First-principles data

HSE06 predicts that ordered Ta₀.₅Nb₀.₅W in P2/m has a density of states N(E) averaged over approximately EF ± 0.2 eV of 0.643 states/eV per atom and a mean magnitude of the group velocity on the Fermi surface of 6.135 10⁵ m/s.

PBEsol gives ZnCdHfO₄ in Amm2 an atomic volume of 12.7 Å³/atom.

HSE06 predicts that Pb₃SSe₂ in C2/c has a calculated energy gap of 0.72 eV.

r2SCAN gives Sr2PtAl in R3m an atomic volume of 34.1 Å³/atom.

r2SCAN predicts that Sn2SiGe4C in Cm has a ⟨dNN⟩ for Si of 1.993 Å and a ⟨dNN⟩ for Ge of 2.349 Å.

optB88-vdW gives HfW₃ in P4/mmm a calculated energy gap of 0.00 eV.

PBEsol gives MnCo₂CuN in P4/mmm a density of states N(E) averaged over approximately EF ± 0.2 eV of 0.961 states/eV per atom, a spin polarization near EF of -16.38 %, a VRH shear modulus G of 93.51 GPa, a VRH Young's modulus of 243.7 GPa, a c11 of 400.6 GPa and a c12 of 136.9 GPa.

r2SCAN predicts that Au₂AgSn₂ in P3̄m1 has a calculated density of 10.91 g/cm^3, an average nearest-neighbour interatomic distance of 2.791 Å, a unit-cell edge length a of 4.680 Å, a cell parameter along the c axis of 5.931 Å and a mean bond length between the Au site and its 8 nearest neighbours of 2.892 Å.